HSE06 (partly with r²SCAN force constants) + T-matrix predicts that Zr on Si's site in 3C-SiC (space group F-43m) (neutral) (remark: not checked against measurements; from a small supercell, whose images affect the defect strongly) has a resonant phonon-scattering frequency of 4.6 THz.